Li3AgCl4 (R3m) (-1% biaxial strain in the (0001) plane) was studied in PBEsol, where its calculated smallest direct gap equals 2.643 eV.
Within LDA, InGa4AlP6 (P3m1) is found to have a hole mass (harmonic mean over directions) of 0.314 m_e.
CsKAgSb (P21/m) (-2.4% biaxial strain in the (001) plane) was studied in HSE06, where its calculated smallest direct gap equals 1.652 eV, its energy relative to the unstrained cell equals 2.348 meV/atom and its mean in-plane stress, positive in tension equals -0.402 GPa.
Within r2SCAN, wurtzite BeSe is found to have a lattice constant a of 3.643 Å, a lattice constant c of 6.010 Å, a density of 4.231 g/cm³, a mean distance to the nearest neighbour of 2.236 Å, a shortest distance from Se to its first shell of neighbours of 2.236 Å and a longest distance from Se to its first shell of neighbours of 2.246 Å. When BeSe (sphalerite, F-43m) is measured, the density is 4.315 g/cm³.
Within HSE06, Fe2Pt (Fd-3m) (remark: doubtful) is found to have a formation energy of -0.27 eV/atom.
Within r2SCAN, HfN3Y2 (I4/mmm, #139) is found to have a volume of 13.5 Å³/atom.
AgCoCuTi (F-43m, #216) was studied in r2SCAN, where its density of states within about 0.2 eV of the Fermi level equals 0.554 states/eV per atom, its mean Fermi velocity equals 3.744 10⁵ m/s, its spin polarisation near the Fermi level equals 31.49 % and its largest spin moment on one atom equals 1.709 μB.
SiY2 (I4/mcm, #140) was studied in MACE-MPA-0 (machine-learned potential), where its shear modulus (Hill average) equals 36.47 GPa, its Young's modulus (Hill average) equals 90.29 GPa, its elastic constant C11 equals 108.8 GPa, its elastic constant C12 equals 37.53 GPa, its elastic constant C13 equals 39.90 GPa and its elastic constant C33 equals 72.67 GPa.
Within PBEsol, Ba3Fe2PbS9 (P-3m1, #164) is found to have a net magnetic moment of 0.41 μB/atom.
Within rev-vdW-DF2, CuMoTi2 (P4/mmm, #123) (at the lattice parameters of Ti2MoAl) is found to have a calculated band gap of 0.00 eV.
Within LDA, Sn2As2STe4 (P-3m1) is found to have a volume of 26.8 Å³/atom.
cinnabar (HgS) (P3_221, #154) was studied in GW (G0W0@HSE06), where its calculated smallest direct gap equals 2.673 eV. In the lab, it shows a band gap of 2.1 eV (red form).
AgC8CuN8Ni2 (Amm2, #38) was studied in rev-vdW-DF2+U (remark: doubtful: it includes the strain energy of another functional's geometry), where its energy of mixing from NiCuC4N4 and NiAgC4N4 in the Cmcm structure equals 9.422 meV/atom.
MoP3TaW (Cm, #8) was studied in SCAN (remark: doubtful: it includes the strain energy of another functional's geometry), where its formation energy equals -0.63 eV/atom.
Within PBEsol+DMFT, ferroelectric LiNbO3 (R3c, #161) (at 12 gigapascals) is found to have a largest lasting moment of a d shell in the paramagnet of 0.006 μB and a largest instantaneous moment of a d shell of 1.356 μB.
Within r2SCAN, CaGaInS2Te2 (P1, #1) (remark: doubtful) is found to have a mean electron effective mass of 0.32 m_e.
Within TM, Zr8AlIn (P4/m) is found to have a volume of 21.9 Å³/atom.
Within PBEsol, BeHg4S3Te2 (R3m, #160) is found to have a formation energy of -0.18 eV/atom.
GaIn4P5 (R3m, #160) (at the lattice parameters of In4GaAs5) was studied in HISS, where its calculated band gap equals 1.06 eV. Experiment gives unstrained Ga0.2In0.8P (alloy, F-43m) a band gap of 1.54 eV (single crystal, 300 K, direct, absorption).
CaInOSr2 (P4/mmm, #123) was studied in MACE-MPA-0 (machine-learned potential), where its elastic constant C44 equals 43.19 GPa, its Poisson's ratio (Hill average) equals 0.224, its longitudinal speed of sound in a polycrystal equals 4.344 km/s, its transverse speed of sound in a polycrystal equals 2.592 km/s and its elastic Debye temperature equals 285.1 K.
Within PET-OMat-S (machine-learned potential), MgCdHg4Te6 (P3m1) (+1.5% biaxial strain in the (0001) plane, other dimensions held) (remark: without LO-TO splitting) is found to have a highest zone-center phonon frequency of 239 cm-1.
Within PET-MAD-S 1.6 (machine-learned potential), InN4ScY2 (P4/mmm, #123) ((001) in-plane biaxial strain of -1%) (remark: without LO-TO splitting) is found to have a highest zone-center phonon frequency of 485 cm-1.
Within r2SCAN, MnN2Sn (I-42d, #122) (remark: not the ground state; without LO-TO splitting) is found to have a highest zone-center phonon frequency of 635 cm-1.
AsFe3Pt3Sb2 (P-6, #174) was studied in PBEsol+DMFT, where its largest lasting moment of a d shell in the paramagnet equals 2.488 μB and its largest instantaneous moment of a d shell equals 2.692 μB.
Within PET-MAD-S 1.6 (machine-learned potential), C4NbTaTi2 (P4mm, #99) is found to have a shear modulus (Hill average) of 176.7 GPa, a Young's modulus (Hill average) of 427.8 GPa, an elastic constant C11 of 473.5 GPa, an elastic constant C12 of 185.1 GPa, an elastic constant C13 of 84.20 GPa and an elastic constant C33 of 566.0 GPa.
CMg2NTi4 (P-3m1, #164) was studied in MACE-MPA-0 (machine-learned potential), where its lowest optical phonon at the zone centre (negative if imaginary) equals 56.52 cm⁻¹.
Al2GaInSb4 (P-42m, #111) was studied in LDA (remark: without LO-TO splitting), where its highest zone-center phonon frequency equals 324 cm-1.
Within LDA, Ba2ZrTaO6 (Fm-3m) is found to have a density of states within about 0.2 eV of the Fermi level of 0.184 states/eV per atom.
Within r2SCAN, NbHfAl (Imma) (remark: doubtful: two programs disagree under PBEsol) is found to have a lattice constant b of 5.421 Å.
Within PBEsol, Al3GdSn (I4mm, #107) (at the lattice parameters of GdGaAl3) (remark: without LO-TO splitting) is found to have a highest zone-center phonon frequency of 422 cm-1.
AsN2O2Sb (P1, #1) was studied in mBEEF, where its volume equals 17.5 Å³/atom.
Within PBEsol, Al3Co2 (I4/mmm, #139) is found to have a bulk modulus of 161 GPa.